First-principles data

| Formula | Symmetry | System | Theory | Remark | Result | measured |
|---|---|---|---|---|---|---|
| KBC7 | Pmmm | - | DFT-r2SCAN | with most of the surface rearranged | average surface energy of the equilibrium crystal shape 0.86 J/m2; percentage of total facet area from the dominant form in the equilibrium morphology 70 %; equilibrium crystal shape (ECS) flatness 6.69; elongation of the crystal's equilibrium form 1.08; Wulff crystal sphericity 0.55; energy of formation for a particle 5 nanometres in size 0.029 eV per atom | - |
| Zr3(CN2)N3 | Pmmm | - | DFT-r2SCAN | - | average surface energy of the equilibrium crystal shape 0.97 J/m2; percentage of total facet area from the dominant form in the equilibrium morphology 46 %; equilibrium crystal shape (ECS) flatness 1.07; elongation of the crystal's equilibrium form 1.07; Wulff crystal sphericity 0.86; energy of formation for a particle 5 nanometres in size -1.170 eV per atom | - |
| Ag2GeO3 | Pbcm | - | DFT-r2SCAN | - | average surface energy of the equilibrium crystal shape 0.48 J/m2; percentage of total facet area from the dominant form in the equilibrium morphology 61 %; equilibrium crystal shape (ECS) flatness 2.87; elongation of the crystal's equilibrium form 1.04; Wulff crystal sphericity 0.73; energy of formation for a particle 5 nanometres in size -0.886 eV per atom | - |
| YCuO2 | P63/mmc | face: (1 0 12) | r2SCAN+U | - | average surface energy of the equilibrium crystal shape 1.03 J/m2; equilibrium crystal shape (ECS) flatness 1; elongation of the crystal's equilibrium form 1.66; energy of formation for a particle 5 nanometres in size -2.540 eV per atom | - |
| KHf2V3O12 | R-3c | - | DFT-r2SCAN | - | average surface energy of the equilibrium crystal shape 0.57 J/m2; percentage of total facet area from the dominant form in the equilibrium morphology 86 %; equilibrium crystal shape (ECS) flatness 1; elongation of the crystal's equilibrium form 1.04; Wulff crystal sphericity 0.85; energy of formation for a particle 5 nanometres in size -2.904 eV per atom | - |
| RbKPdTeO5 | Pmmn | - | DFT-r2SCAN | - | average surface energy of the equilibrium crystal shape 0.55 J/m2; percentage of total facet area from the dominant form in the equilibrium morphology 43 %; equilibrium crystal shape (ECS) flatness 1.48; elongation of the crystal's equilibrium form 2.22; energy of formation for a particle 5 nanometres in size -1.248 eV per atom | - |
| CdS | C2/m | - | r2SCAN+rVV10 | - | average surface energy of the equilibrium crystal shape 0.40 J/m2; percentage of total facet area from the dominant form in the equilibrium morphology 44 %; equilibrium crystal shape (ECS) flatness 1.72; elongation of the crystal's equilibrium form 1.17; Wulff crystal sphericity 0.84; energy of formation for a particle 5 nanometres in size -0.614 eV per atom | - |
| ε-Bi2O3 | Pccn | - | DFT-r2SCAN | - | average surface energy of the equilibrium crystal shape 0.28 J/m2; percentage of total facet area from the dominant form in the equilibrium morphology 72 %; equilibrium crystal shape (ECS) flatness 2.27; elongation of the crystal's equilibrium form 1.55; Wulff crystal sphericity 0.72; energy of formation for a particle 5 nanometres in size -1.227 eV per atom | - |
| LiBaAgSnS4 | I-4 | face: (0 0 1) | DFT-r2SCAN | - | average surface energy of the equilibrium crystal shape 0.46 J/m2; percentage of total facet area from the dominant form in the equilibrium morphology 45 %; equilibrium crystal shape (ECS) flatness 1; elongation of the crystal's equilibrium form 1.15; Wulff crystal sphericity 0.91; energy of formation for a particle 5 nanometres in size -1.098 eV per atom | - |
| RbNbO3 | P4mm | - | r2SCAN+rVV10 | with most of the surface rearranged | average surface energy of the equilibrium crystal shape 0.76 J/m2; percentage of total facet area from the dominant form in the equilibrium morphology 64 %; equilibrium crystal shape (ECS) flatness 1.02; Wulff crystal sphericity 0.85; energy of formation for a particle 5 nanometres in size -2.672 eV per atom | - |
| spinel Na2MoO4 | - | - | r2SCAN+U+rVV10 | - | average surface energy of the equilibrium crystal shape 0.71 J/m2; equilibrium crystal shape (ECS) flatness 1; elongation of the crystal's equilibrium form 1; Wulff crystal sphericity 0.94; energy of formation for a particle 5 nanometres in size -2.067 eV per atom | - |
| Tl3TaTe4 | I-43m | - | r2SCAN+rVV10 | - | average surface energy of the equilibrium crystal shape 0.25 J/m2; equilibrium crystal shape (ECS) flatness 1; elongation of the crystal's equilibrium form 1; Wulff crystal sphericity 0.93; energy of formation for a particle 5 nanometres in size -0.279 eV per atom | - |
| Rb2MgSnSe2S2 | P-421m | - | r2SCAN+rVV10 | - | average surface energy of the equilibrium crystal shape 0.38 J/m2; percentage of total facet area from the dominant form in the equilibrium morphology 49 %; equilibrium crystal shape (ECS) flatness 1; elongation of the crystal's equilibrium form 1.99; Wulff crystal sphericity 0.87; energy of formation for a particle 5 nanometres in size -1.120 eV per atom | - |
| KSc3Zr2S6 | R-3m | - | DFT-r2SCAN | - | average surface energy of the equilibrium crystal shape 0.65 J/m2; percentage of total facet area from the dominant form in the equilibrium morphology 47 %; equilibrium crystal shape (ECS) flatness 1.25; elongation of the crystal's equilibrium form 1; Wulff crystal sphericity 0.87; energy of formation for a particle 5 nanometres in size -1.780 eV per atom | - |
| rock salt MnS | - | - | DFT-r2SCAN | - | average surface energy of the equilibrium crystal shape 0.44 J/m2; percentage of total facet area from the dominant form in the equilibrium morphology 100 %; equilibrium crystal shape (ECS) flatness 1; elongation of the crystal's equilibrium form 1; energy of formation for a particle 5 nanometres in size -1.005 eV per atom | - |
| Zr10Pb3B16 | P-6m2 | - | DFT-r2SCAN | - | average surface energy of the equilibrium crystal shape 0.66 J/m2; percentage of total facet area from the dominant form in the equilibrium morphology 82 %; elongation of the crystal's equilibrium form 1 | - |
| Ta6AlBi | P4/mmm | - | DFT-r2SCAN | - | average surface energy of the equilibrium crystal shape 0.55 J/m2; percentage of total facet area from the dominant form in the equilibrium morphology 82 %; equilibrium crystal shape (ECS) flatness 8.35; elongation of the crystal's equilibrium form 1; Wulff crystal sphericity 0.48 | - |
| NaSiTe2 | P-421c | - | r2SCAN+rVV10 | - | average surface energy of the equilibrium crystal shape 0.21 J/m2; percentage of total facet area from the dominant form in the equilibrium morphology 61 %; equilibrium crystal shape (ECS) flatness 1; elongation of the crystal's equilibrium form 1.56; Wulff crystal sphericity 0.88; energy of formation for a particle 5 nanometres in size -0.399 eV per atom | - |
| RbNi3In4 | R-3m | - | r2SCAN+rVV10 | - | average surface energy of the equilibrium crystal shape 0.32 J/m2; percentage of total facet area from the dominant form in the equilibrium morphology 79 %; equilibrium crystal shape (ECS) flatness 6.89; elongation of the crystal's equilibrium form 1; Wulff crystal sphericity 0.53; energy of formation for a particle 5 nanometres in size -0.103 eV per atom | - |
| GdNbO4 | I41/amd | - | DFT-r2SCAN | - | average surface energy of the equilibrium crystal shape 0.74 J/m2; percentage of total facet area from the dominant form in the equilibrium morphology 56 %; equilibrium crystal shape (ECS) flatness 1; elongation of the crystal's equilibrium form 1.44; Wulff crystal sphericity 0.87; energy of formation for a particle 5 nanometres in size -3.206 eV per atom | - |
| Na2Si7As6 | C2/m | - | r2SCAN+rVV10 | - | average surface energy of the equilibrium crystal shape 0.47 J/m2; percentage of total facet area from the dominant form in the equilibrium morphology 47 %; equilibrium crystal shape (ECS) flatness 1.42; elongation of the crystal's equilibrium form 2.23; Wulff crystal sphericity 0.76; energy of formation for a particle 5 nanometres in size -0.120 eV per atom | - |
| BiSc2O2 | I4/mmm | - | DFT-r2SCAN | - | average surface energy of the equilibrium crystal shape 0.83 J/m2; percentage of total facet area from the dominant form in the equilibrium morphology 41 %; equilibrium crystal shape (ECS) flatness 1.12; elongation of the crystal's equilibrium form 1; Wulff crystal sphericity 0.93; energy of formation for a particle 5 nanometres in size -2.661 eV per atom | - |
| GaZr2TaO8 | I-4 | - | DFT-r2SCAN | - | average surface energy of the equilibrium crystal shape 1.45 J/m2; equilibrium crystal shape (ECS) flatness 1.08; elongation of the crystal's equilibrium form 1; Wulff crystal sphericity 0.95; energy of formation for a particle 5 nanometres in size -3.071 eV per atom | - |
| triclinic CaGe2O5 | - | - | DFT-r2SCAN | - | average surface energy of the equilibrium crystal shape 1.06 J/m2; percentage of total facet area from the dominant form in the equilibrium morphology 35 %; equilibrium crystal shape (ECS) flatness 1.72; elongation of the crystal's equilibrium form 1.16; Wulff crystal sphericity 0.86; energy of formation for a particle 5 nanometres in size -2.179 eV per atom | - |
| In2Ti2Nb2N3 | P-3m1 | - | DFT-r2SCAN | - | average surface energy of the equilibrium crystal shape 1.03 J/m2; percentage of total facet area from the dominant form in the equilibrium morphology 73 %; equilibrium crystal shape (ECS) flatness 1.38; elongation of the crystal's equilibrium form 1; Wulff crystal sphericity 0.83; energy of formation for a particle 5 nanometres in size -1.023 eV per atom | - |
| GaSn2Bi | I-42d | face: (0 0 1) | r2SCAN+rVV10 | - | average surface energy of the equilibrium crystal shape 0.59 J/m2; equilibrium crystal shape (ECS) flatness 1.03; elongation of the crystal's equilibrium form 1; Wulff crystal sphericity 0.93; energy of formation for a particle 5 nanometres in size 0.210 eV per atom; contribution of {001} to the surface area of the equilibrium crystal shape (ECS) 7 % | - |
| CeZr2CN2 | C2/m | - | DFT-PBEsol | - | average surface energy of the equilibrium crystal shape 1.27 J/m2; percentage of total facet area from the dominant form in the equilibrium morphology 59 %; equilibrium crystal shape (ECS) flatness 1.41; elongation of the crystal's equilibrium form 1.02; Wulff crystal sphericity 0.79; energy of formation for a particle 5 nanometres in size -1.316 eV per atom | - |
| ScZr3C4 | Pm-3m | - | DFT-r2SCAN | - | average surface energy of the equilibrium crystal shape 1.70 J/m2; percentage of total facet area from the dominant form in the equilibrium morphology 100 %; equilibrium crystal shape (ECS) flatness 1; elongation of the crystal's equilibrium form 1; Wulff crystal sphericity 0.81; energy of formation for a particle 5 nanometres in size -0.641 eV per atom | - |
| Sc2GeTe | Cmcm | - | DFT-r2SCAN | - | average surface energy of the equilibrium crystal shape 0.29 J/m2; percentage of total facet area from the dominant form in the equilibrium morphology 70 %; equilibrium crystal shape (ECS) flatness 4.84; elongation of the crystal's equilibrium form 1.01; Wulff crystal sphericity 0.61; energy of formation for a particle 5 nanometres in size -1.030 eV per atom | - |
| orthorhombic Y2TiO5 | Pnma | - | DFT-r2SCAN | - | average surface energy of the equilibrium crystal shape 1.06 J/m2; percentage of total facet area from the dominant form in the equilibrium morphology 52 %; equilibrium crystal shape (ECS) flatness 1.25; elongation of the crystal's equilibrium form 1.11; Wulff crystal sphericity 0.86; energy of formation for a particle 5 nanometres in size -3.619 eV per atom | - |
| NaTi2O2N | P-3m1 | - | DFT-r2SCAN | - | average surface energy of the equilibrium crystal shape 1.08 J/m2; percentage of total facet area from the dominant form in the equilibrium morphology 86 %; equilibrium crystal shape (ECS) flatness 1.2; elongation of the crystal's equilibrium form 1; Wulff crystal sphericity 0.84; energy of formation for a particle 5 nanometres in size -2.397 eV per atom | - |
| Nb | Pmma | - | DFT-r2SCAN | - | average surface energy of the equilibrium crystal shape 2.29 J/m2; percentage of total facet area from the dominant form in the equilibrium morphology 28 %; equilibrium crystal shape (ECS) flatness 1.01; elongation of the crystal's equilibrium form 1.03; Wulff crystal sphericity 0.95; energy of formation for a particle 5 nanometres in size 0.363 eV per atom | Nb (Im-3m): mean surface energy = 2.1 J/m² (high temperature, printed temperature unit doubtful) |